Calculated properties

Q: What does PBEsol on r2SCAN+rVV10 geometries give for a shorted capacitor of polar (Pca21) Hf0.5Zr0.5O2 (001) between Mo(110) electrodes (8 cation planes thick, ordered alloy, bcc Mo strained to fit the film, abrupt single-domain model, polarization counted from cubic fluorite, with 1 O removed for each outermost cation at its top interface, polarized toward the top interface) (remark: not checked against measurements; includes any change in the interface's reconstruction)?
A: The energy change from the stoichiometric interface (relative to O2 at 0 K, uncorrected) is 4.50 eV per O removed.

Q: What does r2SCAN+rVV10 give for a short-circuited TiN(111)/Hf0.5Zr0.5O2(001)/TiN(111) capacitor with a polar Pca2_1 film and Ti-terminated electrodes (8 cation planes thick, ordered alloy, rock-salt TiN strained to fit the film, abrupt single-domain model, polarization counted from cubic fluorite, with 1/6 O removed for each outermost cation at its top interface, polarized toward the top interface) (remark: not checked against measurements; the reference film became distorted at an interface; includes any change in the interface's reconstruction)?
A: The energy change from the stoichiometric interface (relative to O2 at 0 K, uncorrected) is 6.57 eV per O removed.

Q: What does RPBE on r2SCAN+rVV10 geometries give for a shorted metal-ferroelectric-metal structure of Pca2_1 Hf0.5Zr0.5O2(001) with W(110) as top and bottom electrodes (8 cation planes thick, ordered alloy, bcc W strained to fit the film, abrupt single-domain model, polarization counted from cubic fluorite, with 1 O removed for each outermost cation at its top interface, polarized toward the top interface) (remark: not checked against measurements; includes any change in the interface's reconstruction)?
A: The energy change from the stoichiometric interface (relative to O2 at 0 K, uncorrected) is 4.06 eV per O removed.